First-principles data

* Mo2C [Pbcn, no. 60], dilute P impurity: r2SCAN ΔH_sol(P on Mo site) 2.94 eV, enthalpy of solution of P substituting for Mo at the solubility limit 4.28 eV, ΔV per P-for-Mo substitution 1.8 Å³